Simulation summary

When boron in an interstitial position in indium(III) arsenide (q = +1) is calculated with hybrid DFT (HSE06) (remark: from a small supercell, whose images affect the defect strongly), the d(B–As) to the closest As atom is 1.84 Å, the B–As stretching force constant for the nearest As atom is 24.7 eV/Å², the d(B–In) to the closest In atom is 2.25 Å, the B–In stretching force constant for the nearest In atom is 9.5 eV/Å², the 2nd to 4th shortest B–In interatomic distance is 3.14 Å and the B–In stretching force constant for the 2nd to 4th nearest In atoms is 0.2 eV/Å².
When gaseous SiH2(AsH3) (name: (arsine)dihydridosilicon) is calculated with binary-encounter-Bethe (BEB) theory on G0W0 levels//ωB97X-D3(BJ) (remark: not checked against measurements), the energy of the electron-impact ionisation cross-section maximum is 53 eV.